Al2InN4Sc (P2/m) by HSE -> computed smallest direct gap 3.207 eV
zinc-blende beryllium telluride, +1% uniaxial strain along [001] by DD-RSH-CAM -> computed smallest direct gap 4.628 eV [measured: unstrained BeTe (zinc blende, F-43m): smallest direct gap = 4.1 eV (300 K, optical reflection)]